- LaPb (space group Pm-3m): MACE-MPA-0 (machine-learned potential) formation enthalpy -0.52 eV/atom
- Fe5Co6In (space group Immm), +1.6% biaxial strain in the (001) plane, other dimensions held: PBEsol mean density of states in a window of roughly ±0.4 eV centred on E$_F$ 0.816 states/eV per atom, spin polarization near the Fermi level -57.50 %, largest single-site spin moment (m$_{max}$) 2.849 μB, E$_{strained}$ − E$_{unstrained}$ 8.030 meV per atom, mean in-plane stress (negative in compression) 6.808 GPa
- Rh$_2$ZnCoBi$_8$ (space group I4/mmm): PET-OMat-S (machine-learned potential) B$_0$ 67 GPa
- CrAg7 (space group I4/mmm): SevenNet-0 (machine-learned potential) (remark: not the ground state) θ$_D$^el 179.5 K
- La2Fe4RhB4 (space group Fmmm): PBEsol+DMFT maximum dynamically screened moment of a d shell in the paramagnetic state 1.009 μB, largest equal-time local magnetic moment of any d shell 1.924 μB, ratio of the quasiparticle effective mass to the band mass 2.090
- Ag$_3$Sn (space group Fm$\bar{3}$m), keeping the Pd$_3$Sn lattice: r²SCAN mean nearest-neighbor separation 2.758 Å, mean distance d$_{avg}$ of the 8 nearest atoms from the Ag site 2.758 Å
- Pt$_4$NiCd (space group P4/mmm): PBEsol ρ 17.80 g/cm3, mean nearest-neighbor separation 2.681 Å, unit-cell parameter a 2.788 Å, unit cell dimension c 11.42 Å, mean distance d$_{avg}$ of the 12 nearest atoms from the Cd site 2.838 Å
- HfPtO$_4$ (space group Cmmm), optimized from a Cmmm geometry: r²SCAN+D3(BJ) V/N 11.6 Å³ per atom
- Rb$_2$LiAlH$_6$ (space group Fm$\bar{3}$m): TASK theoretical energy gap 4.70 eV
- LuZrN$_2$ (space group P4/mmm): HSE12 theoretical energy gap 0.00 eV
- Sc$_2$GeSe (space group P3m1): r²SCAN mean density of states in a window of roughly ±0.2 eV centred on E$_F$ 0.512 states/eV per atom
- RuCo$_4$Ni$_3$ (space group C2/m): SevenNet-l3i5 (machine-learned potential) isotropic shear modulus μ (Hill approximation) 95.55 GPa, E$_{Hill}$ 251.2 GPa, Poisson's ratio from the Hill-averaged bulk and shear moduli 0.315, aggregate compressional wave velocity V$_P$ 6.072 km s⁻¹, transverse sound velocity v$_t$ of the polycrystalline aggregate 3.159 km s⁻¹, θ$_D$^el 471.5 K
- ordered Cd$_{0.5}$Zn$_{0.5}$Te (space group R3m), ε$_{biax}$ = -3% in the (0001) plane: PBEsol E$_{strained}$ − E$_{unstrained}$ 15.49 meV per atom, mean in-plane stress (negative in compression) -2.696 GPa
- SrZrF$_6$ (strontium hexafluorozirconate) (space group Fm$\bar{3}$m), keeping the SrTiF$_6$ lattice: HSE06 theoretical energy gap 9.61 eV
- AgAlSiTe$_4$ (space group I$\bar{4}$), uniaxial strain ε = +0.8% along [001]: r²SCAN average electron effective mass 0.50 m_0
- Si$_3$W$_2$C$_2$N$_3$ (space group R3m), at 16 gigapascals: LDA mean density of states in a window of roughly ±0.2 eV centred on E$_F$ 0.209 states/eV per atom
- CdHg2Zn2Se5 (space group R3m): r²SCAN+D3(BJ) (remark: doubtful: the gap is so narrow that the bands may be inverted) orientationally averaged effective hole mass (harmonic average) 0.097 m_0
- Ir$_3$Si$_2$ (space group P$\bar{3}$m1), ε$_{biax}$ = -1% in the (0001) plane: MACE-MPA-0 (machine-learned potential) E$_{strained}$ − E$_{unstrained}$ 2.994 meV per atom, mean in-plane stress (negative in compression) -3.348 GPa
- RePd6Au2 (space group C2/m): LDA mean density of states in a window of roughly ±0.2 eV centred on E$_F$ 1.121 states/eV per atom
- CoIr$_3$Ga$_4$ (space group Im$\bar{3}$m): SCAN mean density of states in a window of roughly ±0.2 eV centred on E$_F$ 0.234 states/eV per atom, spin polarization near the Fermi level 38.18 %, largest single-site spin moment (m$_{max}$) 1.278 μB
- MgZn5Se2Te4 (space group P3m1), +2.25% uniaxial strain along [1-100]: r²SCAN V/N 27.6 Å³ per atom
- MgCd$_4$Se$_2$Te$_3$ (space group R3m): r²SCAN orientationally averaged effective hole mass (harmonic average) 0.308 m_0
- TaRhCoCd (space group I$\bar{4}$m2): r²SCAN V/N 14.9 Å³ per atom
- ScIn$_3$C$_3$ (space group P6$_3$/mmc): PET-OMat-S (machine-learned potential) B$_0$ 106 GPa
- L12 SnNi$_3$: LDA elastic stiffness constant C$_{44}$ 116.2 GPa, Poisson's ratio from the Hill-averaged bulk and shear moduli 0.302, aggregate compressional wave velocity V$_P$ 5.754 km s⁻¹, transverse sound velocity v$_t$ of the polycrystalline aggregate 3.063 km s⁻¹, θ$_D$^el 445.1 K
- AgSn$_2$InTe$_4$ (space group Cmmm): r²SCAN V/N 29.5 Å³ per atom
- FeCoPd$_4$Ni$_5$ (space group Cm), +3% biaxial strain parallel to (001), zero out-of-plane strain: PBEsol net magnetization 0.86 μB per atom
- KBe$_4$As$_3$ (space group P4/mmm): HSE06 ρ 3.585 g/cm3, mean nearest-neighbor separation 2.415 Å, unit-cell parameter a 3.752 Å, unit cell dimension c 9.869 Å, mean distance d$_{avg}$ of the 20 nearest atoms from the K site 3.715 Å
- ordered Zr$_{0.75}$Ti$_{0.25}$O$_2$ (space group I$\bar{4}$2m), ε$_{biax}$ = -0.8% in the (001) plane: r²SCAN orientationally averaged effective hole mass (harmonic average) 1.641 m_0
- C$_5$H$_{10}$N$_{10}$O$_2$ (space group P$\bar{1}$), at 1 gigapascals: rVV10 (remark: doubtful) orientationally averaged effective hole mass (harmonic average) 5.280 m_0
- Sn5S6Te4 (space group P3m1), +0.8% biaxial strain in the (0001) plane: r²SCAN+D3(BJ) V/N 26.8 Å³ per atom
- NiAu$_5$In$_4$ (space group C2/m): r²SCAN+rVV10 mean density of states in a window of roughly ±0.2 eV centred on E$_F$ 0.402 states/eV per atom